compound	symmetry	method	E_hull [meV atom⁻¹]	theoretical density [g/cc]
Cs₂CuPuI₆	C2/m, monoclinic	r²SCAN+U	24	4.94